Calculated properties

Crystal  Case  Method  Remark  Result
α-cristobalite SiO2(101) with 2.4 OSiMe3 and 2.4 OH per nm²  N atom (in a molecule with no bond to the surface; bonded to 2 C and Sn; accepting an H bond from O) of intact adsorbed Sn(NMe2)4, coverage 0.61 per nm²  r2SCAN ΔSCF on r2SCAN+rVV10 geometries  its lab check passed, but had no case like this; one of several forms of this termination; at best metastable, as a reacted form is lower  N 1s BE (vs. E_vac of the adsorbate-free surface, one-point calibration to experiment) 403.32 eV
Si3N4(0001) (β phase, NH2: 6.0 nm⁻², NH: 6.0 nm⁻²)  N atom (in a molecule with no bond to the surface; bonded to 2 C and Zr; accepting an H bond from N; one of 4 alike) of intact adsorbed Zr(NMe2)4, coverage = 0.67/nm2  PBEsol ΔSCF on r2SCAN+rVV10 geometries  its lab check passed, but had no case like this  N 1s BE (vs. E_vac of the adsorbate-free surface, one-point calibration to experiment) 402.30 eV; EB(N 1s) − EB(substrate N 1s) 1.75 eV
hydroxylated monoclinic HfO2(-111), with 2.3 terminal OH, 2.3 bridging OH and 2.3 H2O per nm²  N atom (in C6H18N3Sn; bonded to 2 C and Sn, and to Hf of the surface) of the adsorbed product of the step O-H* + Sn(NMe2)4 → O-Sn(NMe2)3* + HNMe2, coverage 0.76 per nm²  PBEsol ΔSCF on r2SCAN+rVV10 geometries  its lab check passed, but had no case like this; the product may have lower forms  N 1s BE (vs. E_vac of the adsorbate-free surface, one-point calibration to experiment) 403.17 eV
clean (100) surface of TiN  surface N atom (bonded to 5 Ti, and to Al of the adsorbate; 0.1 Å below the adsorbate-free surface's top heavy atom) beside the adsorbed product of the step AlMe2* → AlMe* + Me* (earlier: AlMe3 monomer dissociates at its bond to Me), coverage = 0.86/nm2  PBEsol ΔSCF on r2SCAN+rVV10 geometries  its lab check passed, but had no case like this; the program warned about the relaxation's electronic state; the product may have lower forms  BE(N 1s) relative to the Fermi edge with single-line experimental calibration 397.34 eV; EB(N 1s) − EB(substrate N 1s) -0.09 eV